DFT results

At the HSE06 level, Nb2Ni in #194 shows a formation energy from the elements of 0.07 eV/atom.
According to GGA-PBEsol, LiNO2 in #38 has a formation energy from the elements of -0.88 eV/atom. Measurements on LiNO2 (phase not stated) find a formation enthalpy of -372.4 kJ/mol (298 K).
According to GAM, HgGa4P4Te in R3m has a formation energy from the elements of -0.18 eV/atom.
According to HSE06, Ti4TaPd3 in #123 has a formation energy from the elements of -0.44 eV/atom.
At the PET-OMAD-S (machine-learned potential) level, InGaNBi in #156 shows a formation energy from the elements of 0.14 eV/atom.
At the TM level, PbHg4Te3Se2 in #12 (remark: doubtful: it includes the strain energy of another functional's geometry) shows a formation energy from the elements of -0.11 eV/atom.
At the HSE06 level, IrPtAl2 in #65 shows a formation energy from the elements of -1.12 eV/atom.
At the HSE06 level, MgGeAs2 in I-42d shows a formation energy from the elements of -0.36 eV/atom.
At the PET-MAD-S 1.6 (machine-learned potential) level, InAlBAs3 in #8 shows a formation energy from the elements of -0.20 eV/atom.
At the HSE06 level, CaAgSn3 in #107 shows a formation energy from the elements of -0.19 eV/atom.
According to AM05, ZrNb3O6 in R-3 (remark: doubtful: it includes the strain energy of another functional's geometry) has a formation energy from the elements of -2.71 eV/atom.
At the r²SCAN level, ScTi2TaO8 in #119 shows a formation energy from the elements of -3.24 eV/atom.
At the r²SCAN level, Ca2PtCu3 in #166 shows a formation energy from the elements of -0.41 eV/atom.
At the HSE06 level, Ta2WSiC4 in #156 shows a formation energy from the elements of 0.17 eV/atom.
According to MACE-MPA-0 (machine-learned potential), LaAuOS in #67 has a formation energy from the elements of -2.07 eV/atom.
At the LDA level, Cu2CdTiS2Se2 in #42 (remark: doubtful: it includes the strain energy of another functional's geometry) shows a formation energy from the elements of -0.65 eV/atom.